Relaxed structures from a DFT study of COOH adsorbed on Ir(211) precovered with 1.6 acac per nm²

They can include metastable forms and reference structures, such as a clean host or a free molecule. Learned potentials proposed many of the starting structures, and made any amorphous part.

A slab (C16H22Ir120O8), relaxed in rev-vdW-DF2 with the first 60 atoms held:
166
Lattice="13.643 0 0 -2.7286 13.3674 0 0 0 27.5" pbc="T T F"
Ir 6.822 0 6
Ir -0.273 1.337 6
Ir 6.276 2.674 6
Ir -0.819 4.01 6
Ir 5.73 5.347 6
Ir -1.364 6.684 6
Ir 5.184 8.02 6
Ir -1.91 9.357 6
Ir 4.639 10.694 6
Ir -2.456 12.031 6
Ir 2.183 0.446 6.788
Ir 8.732 1.782 6.788
Ir 1.637 3.119 6.788
Ir 8.186 4.456 6.788
Ir 1.091 5.792 6.788
Ir 7.64 7.129 6.788
Ir 0.546 8.466 6.788
Ir 7.094 9.803 6.788
Ir 0 11.139 6.788
Ir 6.549 12.476 6.788
Ir 11.187 0.891 7.575
Ir 4.093 2.228 7.575
Ir 10.642 3.565 7.575
Ir 3.547 4.901 7.575
Ir 10.096 6.238 7.575
Ir 3.002 7.575 7.575
Ir 9.55 8.912 7.575
Ir 2.456 10.248 7.575
Ir 9.004 11.585 7.575
Ir 1.91 12.922 7.575
Ir 0 0 8.363
Ir 6.549 1.337 8.363
Ir -0.546 2.674 8.363
Ir 6.003 4.01 8.363
Ir -1.091 5.347 8.363
Ir 5.457 6.684 8.363
Ir -1.637 8.02 8.363
Ir 4.912 9.357 8.363
Ir -2.183 10.694 8.363
Ir 4.366 12.031 8.363
Ir 9.004 0.446 9.151
Ir 1.91 1.782 9.151
Ir 8.459 3.119 9.151
Ir 1.364 4.456 9.151
Ir 7.913 5.792 9.151
Ir 0.819 7.129 9.151
Ir 7.367 8.466 9.151
Ir 0.273 9.803 9.151
Ir 6.822 11.139 9.151
Ir -0.273 12.476 9.151
Ir 4.366 0.891 9.938
Ir 10.914 2.228 9.938
Ir 3.82 3.565 9.938
Ir 10.369 4.901 9.938
Ir 3.274 6.238 9.938
Ir 9.823 7.575 9.938
Ir 2.729 8.912 9.938
Ir 9.277 10.248 9.938
Ir 2.183 11.585 9.938
Ir 8.732 12.922 9.938
Ir 6.793 -0.001 10.714
Ir 13.34 1.335 10.721
Ir 6.242 2.665 10.72
Ir 12.8 4.008 10.722
Ir 5.703 5.344 10.713
Ir 12.243 6.674 10.719
Ir 5.154 8.015 10.718
Ir 11.705 9.355 10.714
Ir 4.61 10.688 10.714
Ir 11.161 12.029 10.715
Ir 2.156 0.445 11.457
Ir 8.704 1.774 11.46
Ir 1.618 3.115 11.456
Ir 8.153 4.45 11.467
Ir 1.067 5.79 11.464
Ir 7.62 7.124 11.451
Ir 0.511 8.46 11.451
Ir 7.063 9.802 11.459
Ir -0.023 11.14 11.451
Ir 6.521 12.472 11.453
Ir 11.201 0.858 12.298
Ir 10.653 3.567 12.27
Ir 3.558 4.906 12.278
Ir 10.112 6.238 12.343
Ir 3.008 7.579 12.328
Ir 9.555 8.907 12.269
Ir 2.457 10.245 12.264
Ir 9.007 11.593 12.296
Ir 1.914 12.927 12.299
Ir 4.099 2.226 12.352
Ir 13.64 0.002 13.124
Ir 6.561 1.338 13.143
Ir -0.541 2.671 13.133
Ir 6.001 4.014 13.085
Ir -1.076 5.354 13.137
Ir 5.48 6.674 13.113
Ir -1.635 8.017 13.117
Ir 4.923 9.354 13.128
Ir -2.169 10.696 13.12
Ir 4.36 12.033 13.107
Ir 1.342 4.443 13.749
Ir 8.97 0.429 13.776
Ir 1.899 1.781 13.779
Ir 8.418 3.116 13.771
Ir 7.927 5.808 13.79
Ir 0.799 7.151 13.782
Ir 7.327 8.453 13.764
Ir 0.232 9.782 13.759
Ir 6.763 11.155 13.769
Ir -0.336 12.489 13.764
Ir 10.811 2.222 14.538
Ir 9.194 10.242 14.538
Ir 2.091 11.558 14.54
Ir 8.664 12.921 14.549
Ir 4.306 0.852 14.561
Ir 10.301 4.87 14.561
Ir 3.213 6.239 14.577
Ir 9.73 7.589 14.589
Ir 2.636 8.915 14.573
Ir 3.726 3.538 14.651
O 5.339 4.059 16.003
H -1.474 10.092 16.273
H 5.049 11.408 16.305
C 10.783 2.914 16.388
O 2.706 4.024 16.395
O 10.197 8.325 16.411
O 3.092 9.611 16.42
C 10.075 9.681 16.391
C 2.956 10.97 16.405
C 4.094 6.029 16.522
O 4.246 0.54 16.628
O 10.549 4.154 16.574
C 5.281 5.197 16.555
C 2.783 5.353 16.562
H 7.046 6.342 16.558
C 8.698 10.227 16.597
C 1.577 11.497 16.591
O 8.662 12.64 16.654
H 11.188 11.499 16.777
H 4.051 12.799 16.81
H 0.692 5.676 16.925
H 7.992 9.453 16.926
C 11.302 10.41 16.872
H 0.87 10.717 16.904
C 4.171 11.71 16.897
H 4.166 6.994 17.032
H 11.158 1.26 17.221
C 8.452 11.521 17.223
C 1.31 12.799 17.201
C 6.509 5.671 17.261
C 1.66 5.945 17.372
H 1.745 7.038 17.425
O 10.998 2.194 17.496
H 7.177 4.832 17.488
H 11.489 10.142 17.929
H 4.347 11.444 17.956
H 6.27 6.25 18.163
H 1.694 5.525 18.392
H 6.801 11.255 18.534
H -0.359 12.538 18.488
C 7.864 11.55 18.6
C 0.7 12.842 18.569
H 3.467 0.493 18.973
H 7.918 12.557 19.031
H 1.189 12.13 19.249
H 8.358 10.821 19.259

A slab (C16H22Ir120O8), relaxed in rev-vdW-DF2 with the first 60 atoms held:
166
Lattice="13.643 0 0 -2.7286 13.3674 0 0 0 27.5" pbc="T T F"
Ir 6.822 0 6
Ir -0.273 1.337 6
Ir 6.276 2.674 6
Ir -0.819 4.01 6
Ir 5.73 5.347 6
Ir -1.364 6.684 6
Ir 5.184 8.02 6
Ir -1.91 9.357 6
Ir 4.639 10.694 6
Ir -2.456 12.031 6
Ir 2.183 0.446 6.788
Ir 8.732 1.782 6.788
Ir 1.637 3.119 6.788
Ir 8.186 4.456 6.788
Ir 1.091 5.792 6.788
Ir 7.64 7.129 6.788
Ir 0.546 8.466 6.788
Ir 7.094 9.803 6.788
Ir 0 11.139 6.788
Ir 6.549 12.476 6.788
Ir 11.187 0.891 7.575
Ir 4.093 2.228 7.575
Ir 10.642 3.565 7.575
Ir 3.547 4.901 7.575
Ir 10.096 6.238 7.575
Ir 3.002 7.575 7.575
Ir 9.55 8.912 7.575
Ir 2.456 10.248 7.575
Ir 9.004 11.585 7.575
Ir 1.91 12.922 7.575
Ir 0 0 8.363
Ir 6.549 1.337 8.363
Ir -0.546 2.674 8.363
Ir 6.003 4.01 8.363
Ir -1.091 5.347 8.363
Ir 5.457 6.684 8.363
Ir -1.637 8.02 8.363
Ir 4.912 9.357 8.363
Ir -2.183 10.694 8.363
Ir 4.366 12.031 8.363
Ir 9.004 0.446 9.151
Ir 1.91 1.782 9.151
Ir 8.459 3.119 9.151
Ir 1.364 4.456 9.151
Ir 7.913 5.792 9.151
Ir 0.819 7.129 9.151
Ir 7.367 8.466 9.151
Ir 0.273 9.803 9.151
Ir 6.822 11.139 9.151
Ir -0.273 12.476 9.151
Ir 4.366 0.891 9.938
Ir 10.914 2.228 9.938
Ir 3.82 3.565 9.938
Ir 10.369 4.901 9.938
Ir 3.274 6.238 9.938
Ir 9.823 7.575 9.938
Ir 2.729 8.912 9.938
Ir 9.277 10.248 9.938
Ir 2.183 11.585 9.938
Ir 8.732 12.922 9.938
Ir 6.789 0.001 10.719
Ir 13.346 1.331 10.71
Ir 6.248 2.667 10.722
Ir 12.796 4.011 10.716
Ir 5.703 5.342 10.711
Ir 12.246 6.676 10.721
Ir 5.162 8.022 10.71
Ir 11.709 9.354 10.714
Ir 4.605 10.685 10.717
Ir 11.161 12.023 10.722
Ir 1.616 3.108 11.448
Ir 1.066 5.784 11.448
Ir 2.158 0.435 11.486
Ir 8.708 1.78 11.453
Ir 8.158 4.452 11.46
Ir 7.62 7.124 11.46
Ir 0.519 8.463 11.454
Ir 7.062 9.802 11.468
Ir -0.027 11.145 11.483
Ir 6.508 12.469 11.459
Ir 11.189 0.887 12.266
Ir 4.099 2.237 12.345
Ir 10.648 3.572 12.3
Ir 3.549 4.888 12.294
Ir 10.11 6.232 12.347
Ir 3.011 7.57 12.264
Ir 9.562 8.903 12.269
Ir 2.471 10.236 12.321
Ir 9.013 11.617 12.3
Ir 1.906 12.919 12.291
Ir 0.004 0.005 13.106
Ir 6.566 1.342 13.137
Ir 13.094 2.678 13.111
Ir 6.009 4.021 13.115
Ir -1.071 5.348 13.145
Ir 5.478 6.69 13.097
Ir -1.627 8.028 13.133
Ir 4.913 9.36 13.137
Ir 11.461 10.679 13.111
Ir 4.366 12.025 13.115
Ir 0.777 7.122 13.75
Ir 8.962 0.427 13.764
Ir 1.858 1.815 13.771
Ir 8.405 3.126 13.768
Ir 1.324 4.435 13.762
Ir 7.899 5.799 13.785
Ir 7.33 8.454 13.777
Ir 0.286 9.786 13.777
Ir 6.813 11.157 13.787
Ir -0.305 12.466 13.836
Ir 10.832 2.197 14.541
Ir 3.226 6.247 14.514
Ir 9.193 10.207 14.54
Ir 2.151 11.565 14.55
Ir 4.287 0.876 14.588
Ir 3.784 3.583 14.579
Ir 10.306 4.872 14.565
Ir 9.753 7.57 14.558
Ir 2.652 8.864 14.592
Ir 8.648 12.914 14.575
O -0.83 12.423 15.922
H 0.147 2.088 16.299
O 11.851 0.25 16.423
C 11.701 1.61 16.409
H 6.535 5.416 16.366
C 9.615 9.581 16.365
C 4.938 -0.001 16.528
H 6.219 3.665 16.497
C 4.036 6.295 16.482
C 2.702 6.874 16.548
H 4.866 7.007 16.537
O 2.654 8.243 16.51
O 2.309 12.016 16.485
H 7.03 0.459 16.553
C 3.609 0.629 16.584
C 10.319 2.127 16.592
O 10.227 4.539 16.632
C 4.438 4.889 16.563
O 9.854 8.344 16.559
O 3.607 3.877 16.666
H 12.764 3.455 16.804
C 5.901 4.655 16.847
H 0.587 6.576 16.771
C -0.31 13.155 16.794
H 9.613 1.345 16.9
C 12.907 2.369 16.894
H 1.586 5.129 17.146
C 6.132 0.669 17.154
H 3.589 1.566 17.156
H 5.986 1.753 17.229
C 10.044 3.428 17.206
C 1.526 6.223 17.221
H 9.509 11.283 17.159
O 9.712 10.366 17.448
H 6.048 4.725 17.941
H 13.096 2.112 17.952
H 6.285 0.249 18.164
H -1.881 12.608 18.151
C -0.92 13.134 18.162
H 1.527 6.515 18.286
H 1.688 0.792 18.539
H 8.436 3.053 18.548
C 9.462 3.459 18.587
H -0.224 12.617 18.845
H 9.424 4.486 18.966
H 10.032 2.813 19.272

A slab (C16H22Ir120O8), relaxed in rev-vdW-DF2 with the first 60 atoms held:
166
Lattice="13.643 0 0 -2.7286 13.3674 0 0 0 27.5" pbc="T T F"
Ir 6.822 0 6
Ir -0.273 1.337 6
Ir 6.276 2.674 6
Ir -0.819 4.01 6
Ir 5.73 5.347 6
Ir -1.364 6.684 6
Ir 5.184 8.02 6
Ir -1.91 9.357 6
Ir 4.639 10.694 6
Ir -2.456 12.031 6
Ir 2.183 0.446 6.788
Ir 8.732 1.782 6.788
Ir 1.637 3.119 6.788
Ir 8.186 4.456 6.788
Ir 1.091 5.792 6.788
Ir 7.64 7.129 6.788
Ir 0.546 8.466 6.788
Ir 7.094 9.803 6.788
Ir 0 11.139 6.788
Ir 6.549 12.476 6.788
Ir 11.187 0.891 7.575
Ir 4.093 2.228 7.575
Ir 10.642 3.565 7.575
Ir 3.547 4.901 7.575
Ir 10.096 6.238 7.575
Ir 3.002 7.575 7.575
Ir 9.55 8.912 7.575
Ir 2.456 10.248 7.575
Ir 9.004 11.585 7.575
Ir 1.91 12.922 7.575
Ir 0 0 8.363
Ir 6.549 1.337 8.363
Ir -0.546 2.674 8.363
Ir 6.003 4.01 8.363
Ir -1.091 5.347 8.363
Ir 5.457 6.684 8.363
Ir -1.637 8.02 8.363
Ir 4.912 9.357 8.363
Ir -2.183 10.694 8.363
Ir 4.366 12.031 8.363
Ir 9.004 0.446 9.151
Ir 1.91 1.782 9.151
Ir 8.459 3.119 9.151
Ir 1.364 4.456 9.151
Ir 7.913 5.792 9.151
Ir 0.819 7.129 9.151
Ir 7.367 8.466 9.151
Ir 0.273 9.803 9.151
Ir 6.822 11.139 9.151
Ir -0.273 12.476 9.151
Ir 4.366 0.891 9.938
Ir 10.914 2.228 9.938
Ir 3.82 3.565 9.938
Ir 10.369 4.901 9.938
Ir 3.274 6.238 9.938
Ir 9.823 7.575 9.938
Ir 2.729 8.912 9.938
Ir 9.277 10.248 9.938
Ir 2.183 11.585 9.938
Ir 8.732 12.922 9.938
Ir 6.793 -0.001 10.714
Ir 13.34 1.335 10.721
Ir 6.242 2.665 10.72
Ir 12.8 4.008 10.722
Ir 5.703 5.344 10.713
Ir 12.243 6.674 10.719
Ir 5.154 8.015 10.718
Ir 11.705 9.355 10.714
Ir 4.61 10.688 10.714
Ir 11.161 12.029 10.715
Ir 2.156 0.445 11.457
Ir 8.704 1.774 11.46
Ir 1.618 3.115 11.456
Ir 8.153 4.45 11.468
Ir 1.067 5.79 11.464
Ir 7.62 7.124 11.451
Ir 0.511 8.46 11.451
Ir 7.063 9.802 11.459
Ir -0.022 11.14 11.451
Ir 6.521 12.472 11.453
Ir 11.201 0.858 12.298
Ir 10.653 3.567 12.27
Ir 3.558 4.906 12.278
Ir 10.112 6.238 12.343
Ir 3.008 7.579 12.328
Ir 9.555 8.907 12.269
Ir 2.457 10.245 12.264
Ir 9.008 11.593 12.296
Ir 1.914 12.927 12.299
Ir 4.099 2.226 12.352
Ir 13.64 0.002 13.124
Ir 6.562 1.338 13.143
Ir -0.541 2.671 13.133
Ir 6.001 4.014 13.086
Ir -1.076 5.354 13.137
Ir 5.48 6.674 13.113
Ir -1.635 8.017 13.117
Ir 4.923 9.354 13.127
Ir -2.169 10.696 13.12
Ir 4.36 12.033 13.106
Ir 1.342 4.443 13.749
Ir 8.97 0.429 13.776
Ir 1.9 1.781 13.779
Ir 8.418 3.116 13.771
Ir 7.927 5.808 13.79
Ir 0.799 7.151 13.782
Ir 7.327 8.452 13.764
Ir 0.232 9.782 13.759
Ir 6.763 11.155 13.769
Ir -0.336 12.489 13.764
Ir 10.811 2.222 14.538
Ir 9.193 10.242 14.538
Ir 2.092 11.558 14.539
Ir 8.664 12.921 14.549
Ir 4.306 0.852 14.561
Ir 10.302 4.87 14.561
Ir 3.213 6.239 14.577
Ir 9.73 7.589 14.589
Ir 2.636 8.915 14.573
Ir 3.726 3.539 14.651
O 5.337 4.059 16.005
H -1.477 10.096 16.276
H 5.051 11.409 16.302
C 10.782 2.914 16.388
O 2.704 4.023 16.394
O 10.197 8.326 16.411
O 3.094 9.612 16.419
C 10.073 9.681 16.392
C 2.958 10.97 16.405
C 4.091 6.029 16.523
H 7.06 6.315 16.549
O 4.247 0.54 16.628
O 10.548 4.154 16.574
C 5.279 5.197 16.558
C 2.78 5.353 16.561
C 8.695 10.225 16.596
C 1.579 11.497 16.592
O 8.654 12.638 16.654
H 11.183 11.502 16.779
H 4.052 12.8 16.808
H 0.69 5.675 16.922
H 7.99 9.448 16.923
C 11.298 10.412 16.875
H 0.873 10.717 16.904
C 4.174 11.711 16.895
H 4.162 6.994 17.033
H 11.155 1.26 17.221
C 8.445 11.518 17.222
C 1.313 12.799 17.201
C 6.507 5.67 17.263
C 1.657 5.944 17.37
H 1.741 7.038 17.424
O 10.995 2.193 17.496
H 7.161 4.827 17.517
H 11.485 10.145 17.931
H 4.351 11.444 17.954
H 6.27 6.275 18.149
H 1.69 5.525 18.391
H 6.821 11.163 18.548
H -0.352 12.536 18.493
C 7.856 11.543 18.599
C 0.706 12.842 18.571
H 3.473 0.493 18.974
H 7.837 12.562 19.002
H 8.407 10.873 19.276
H 1.199 12.132 19.251

A slab (C16H22Ir120O8), relaxed in rev-vdW-DF2 with the first 60 atoms held:
166
Lattice="13.643 0 0 -2.7286 13.3674 0 0 0 27.5" pbc="T T F"
Ir 6.822 0 6
Ir -0.273 1.337 6
Ir 6.276 2.674 6
Ir -0.819 4.01 6
Ir 5.73 5.347 6
Ir -1.364 6.684 6
Ir 5.184 8.02 6
Ir -1.91 9.357 6
Ir 4.639 10.694 6
Ir -2.456 12.031 6
Ir 2.183 0.446 6.788
Ir 8.732 1.782 6.788
Ir 1.637 3.119 6.788
Ir 8.186 4.456 6.788
Ir 1.091 5.792 6.788
Ir 7.64 7.129 6.788
Ir 0.546 8.466 6.788
Ir 7.094 9.803 6.788
Ir 0 11.139 6.788
Ir 6.549 12.476 6.788
Ir 11.187 0.891 7.575
Ir 4.093 2.228 7.575
Ir 10.642 3.565 7.575
Ir 3.547 4.901 7.575
Ir 10.096 6.238 7.575
Ir 3.002 7.575 7.575
Ir 9.55 8.912 7.575
Ir 2.456 10.248 7.575
Ir 9.004 11.585 7.575
Ir 1.91 12.922 7.575
Ir 0 0 8.363
Ir 6.549 1.337 8.363
Ir -0.546 2.674 8.363
Ir 6.003 4.01 8.363
Ir -1.091 5.347 8.363
Ir 5.457 6.684 8.363
Ir -1.637 8.02 8.363
Ir 4.912 9.357 8.363
Ir -2.183 10.694 8.363
Ir 4.366 12.031 8.363
Ir 9.004 0.446 9.151
Ir 1.91 1.782 9.151
Ir 8.459 3.119 9.151
Ir 1.364 4.456 9.151
Ir 7.913 5.792 9.151
Ir 0.819 7.129 9.151
Ir 7.367 8.466 9.151
Ir 0.273 9.803 9.151
Ir 6.822 11.139 9.151
Ir -0.273 12.476 9.151
Ir 4.366 0.891 9.938
Ir 10.914 2.228 9.938
Ir 3.82 3.565 9.938
Ir 10.369 4.901 9.938
Ir 3.274 6.238 9.938
Ir 9.823 7.575 9.938
Ir 2.729 8.912 9.938
Ir 9.277 10.248 9.938
Ir 2.183 11.585 9.938
Ir 8.732 12.922 9.938
Ir 13.346 1.34 10.713
Ir 6.246 2.671 10.72
Ir 12.792 4.007 10.724
Ir 5.704 5.336 10.721
Ir 12.249 6.682 10.717
Ir 5.158 8.014 10.713
Ir 11.7 9.352 10.718
Ir 4.615 10.69 10.718
Ir 11.164 12.028 10.708
Ir 4.062 13.355 10.714
Ir 1.065 5.788 11.445
Ir 2.159 0.453 11.478
Ir 8.693 1.776 11.464
Ir 1.604 3.109 11.492
Ir 8.169 4.446 11.46
Ir 7.607 7.124 11.467
Ir 0.515 8.464 11.45
Ir 7.074 9.792 11.454
Ir -0.022 11.138 11.455
Ir 6.525 12.469 11.453
Ir 11.19 0.898 12.266
Ir 4.09 2.224 12.286
Ir 10.656 3.543 12.318
Ir 3.563 4.909 12.325
Ir 10.099 6.246 12.279
Ir 3.004 7.569 12.265
Ir 2.466 10.25 12.295
Ir 9.01 11.566 12.286
Ir 1.928 12.909 12.324
Ir 9.552 8.928 12.352
Ir 0.01 0.005 13.081
Ir 6.547 1.334 13.12
Ir 13.091 2.686 13.123
Ir 6.028 4.002 13.131
Ir 12.54 5.355 13.132
Ir 5.462 6.676 13.117
Ir -1.63 8.033 13.137
Ir 4.928 9.348 13.12
Ir -2.174 10.713 13.117
Ir 4.388 12.026 13.141
Ir 8.959 0.441 13.76
Ir 1.891 1.769 13.832
Ir 8.458 3.098 13.79
Ir 1.33 4.512 13.768
Ir 7.873 5.783 13.778
Ir 0.768 7.122 13.758
Ir 7.344 8.456 13.786
Ir 0.217 9.814 13.761
Ir 6.785 11.12 13.761
Ir -0.276 12.471 13.775
Ir 9.749 7.555 14.546
Ir 2.648 8.893 14.537
Ir 8.671 12.929 14.498
Ir 4.327 0.875 14.557
Ir 10.836 2.195 14.61
Ir 3.738 3.562 14.58
Ir 10.281 4.909 14.567
Ir 3.177 6.258 14.567
Ir 9.241 10.27 14.591
Ir 2.131 11.551 14.551
O 1.342 1.784 15.923
H 5.602 8.683 16.326
H 13.199 0.113 16.431
C 10.339 5.677 16.389
O 3.6 6.923 16.429
C 3.496 8.284 16.419
H -1.641 11.597 16.382
C 9.574 12.847 16.415
O 4.415 1.358 16.495
O 11.071 1.545 16.513
C 4.337 2.709 16.52
C 9.849 11.394 16.531
C 11.025 0.169 16.55
H 6.447 3.09 16.597
C 3.024 3.384 16.587
O 10.067 6.921 16.555
C 2.13 8.844 16.584
O 8.898 10.486 16.638
O 2.07 11.256 16.622
C 1.757 2.667 16.72
H 8.903 0.039 16.846
H 11.423 9.947 16.791
H 4.622 10.092 16.819
H 1.395 8.084 16.881
C 4.725 9.001 16.909
C 11.252 11.021 16.946
C 5.535 3.388 17.136
H 3.05 4.325 17.148
H 5.441 4.482 17.102
C 1.888 10.15 17.204
H 7.066 11.881 17.182
C 7.097 12.975 17.262
O 10.679 4.997 17.494
H 0.416 4.036 17.6
C 0.842 3.045 17.845
H 0.009 2.336 17.924
H 4.902 8.735 17.966
H -2.272 11.259 18.02
H 5.635 3.059 18.186
H 10.621 5.624 18.251
H 7.157 13.259 18.328
H 0.299 9.828 18.579
C 1.341 10.192 18.599
H 1.384 3.143 18.796
H 1.351 11.218 18.983
H 1.903 9.521 19.265

A slab (C15H21Ir120O6), relaxed in rev-vdW-DF2 with the first 60 atoms held:
162
Lattice="13.643 0 0 -2.7286 13.3674 0 0 0 27.5" pbc="T T F"
Ir 6.822 0 6
Ir -0.273 1.337 6
Ir 6.276 2.674 6
Ir -0.819 4.01 6
Ir 5.73 5.347 6
Ir -1.364 6.684 6
Ir 5.184 8.02 6
Ir -1.91 9.357 6
Ir 4.639 10.694 6
Ir -2.456 12.031 6
Ir 2.183 0.446 6.788
Ir 8.732 1.782 6.788
Ir 1.637 3.119 6.788
Ir 8.186 4.456 6.788
Ir 1.091 5.792 6.788
Ir 7.64 7.129 6.788
Ir 0.546 8.466 6.788
Ir 7.094 9.803 6.788
Ir 0 11.139 6.788
Ir 6.549 12.476 6.788
Ir 11.187 0.891 7.575
Ir 4.093 2.228 7.575
Ir 10.642 3.565 7.575
Ir 3.547 4.901 7.575
Ir 10.096 6.238 7.575
Ir 3.002 7.575 7.575
Ir 9.55 8.912 7.575
Ir 2.456 10.248 7.575
Ir 9.004 11.585 7.575
Ir 1.91 12.922 7.575
Ir 0 0 8.363
Ir 6.549 1.337 8.363
Ir -0.546 2.674 8.363
Ir 6.003 4.01 8.363
Ir -1.091 5.347 8.363
Ir 5.457 6.684 8.363
Ir -1.637 8.02 8.363
Ir 4.912 9.357 8.363
Ir -2.183 10.694 8.363
Ir 4.366 12.031 8.363
Ir 9.004 0.446 9.151
Ir 1.91 1.782 9.151
Ir 8.459 3.119 9.151
Ir 1.364 4.456 9.151
Ir 7.913 5.792 9.151
Ir 0.819 7.129 9.151
Ir 7.367 8.466 9.151
Ir 0.273 9.803 9.151
Ir 6.822 11.139 9.151
Ir -0.273 12.476 9.151
Ir 4.366 0.891 9.938
Ir 10.914 2.228 9.938
Ir 3.82 3.565 9.938
Ir 10.369 4.901 9.938
Ir 3.274 6.238 9.938
Ir 9.823 7.575 9.938
Ir 2.729 8.912 9.938
Ir 9.277 10.248 9.938
Ir 2.183 11.585 9.938
Ir 8.732 12.922 9.938
Ir 6.79 -0.001 10.722
Ir 13.349 1.331 10.71
Ir 6.245 2.665 10.721
Ir 12.799 4.011 10.714
Ir 5.701 5.342 10.713
Ir 12.249 6.682 10.722
Ir 5.161 8.021 10.71
Ir 11.709 9.354 10.713
Ir 4.604 10.686 10.718
Ir 11.161 12.021 10.721
Ir 1.617 3.109 11.448
Ir 1.065 5.785 11.447
Ir 2.159 0.435 11.485
Ir 8.706 1.78 11.453
Ir 8.152 4.448 11.458
Ir 7.617 7.123 11.455
Ir 0.522 8.463 11.451
Ir 7.056 9.801 11.467
Ir -0.031 11.144 11.483
Ir 6.507 12.47 11.458
Ir 11.188 0.895 12.261
Ir 4.098 2.237 12.345
Ir 10.647 3.566 12.296
Ir 3.546 4.89 12.296
Ir 10.114 6.202 12.303
Ir 3.011 7.572 12.265
Ir 9.558 8.909 12.26
Ir 2.469 10.237 12.321
Ir 9.009 11.62 12.298
Ir 1.905 12.92 12.292
Ir 0 0.005 13.108
Ir 6.569 1.34 13.139
Ir 13.093 2.678 13.111
Ir 6 4.015 13.112
Ir -1.077 5.348 13.145
Ir 5.479 6.694 13.096
Ir -1.637 8.029 13.147
Ir 4.907 9.359 13.131
Ir 11.459 10.68 13.12
Ir 4.367 12.023 13.12
Ir 0.77 7.122 13.748
Ir 8.967 0.423 13.765
Ir 1.855 1.816 13.77
Ir 8.402 3.134 13.769
Ir 1.322 4.436 13.761
Ir 7.898 5.799 13.78
Ir 7.346 8.462 13.78
Ir 0.278 9.783 13.775
Ir 6.835 11.153 13.794
Ir -0.306 12.466 13.834
Ir 10.827 2.205 14.531
Ir 3.223 6.249 14.515
Ir 9.721 7.584 14.503
Ir 9.191 10.199 14.507
Ir 2.149 11.565 14.55
Ir 4.283 0.876 14.589
Ir 3.779 3.582 14.579
Ir 10.301 4.898 14.56
Ir 2.644 8.865 14.593
Ir 8.664 12.907 14.589
O -0.841 12.434 15.908
H 0.159 2.168 16.283
H 6.528 5.411 16.349
O 11.895 0.306 16.391
C 11.72 1.659 16.384
H 6.208 3.662 16.502
C 4.029 6.297 16.483
C 2.695 6.875 16.547
H 4.859 7.01 16.54
O 2.647 8.245 16.511
O 2.276 12.008 16.489
C 2.187 13.358 16.532
H 7.013 0.431 16.569
C 3.593 0.636 16.586
C 10.326 2.145 16.585
O 10.222 4.556 16.63
C 4.431 4.891 16.562
O 3.601 3.879 16.665
H 12.754 3.521 16.783
C 5.895 4.657 16.842
H 0.58 6.577 16.764
C -0.342 13.183 16.779
H 9.645 1.345 16.906
C 12.913 2.437 16.874
H 1.577 5.13 17.143
C 6.113 0.652 17.163
H 3.583 1.573 17.155
H 5.977 1.738 17.232
C 10.029 3.439 17.193
C 1.518 6.224 17.218
H 13.101 2.183 17.933
H 6.049 4.739 17.935
H -2.023 12.799 18.05
C -1.005 13.2 18.121
H 6.256 0.235 18.175
H 1.516 6.517 18.282
H 1.714 0.852 18.535
H 8.373 3.081 18.479
C 9.407 3.459 18.558
H -0.409 12.574 18.807
H 9.382 4.481 18.954
H 9.94 2.788 19.247
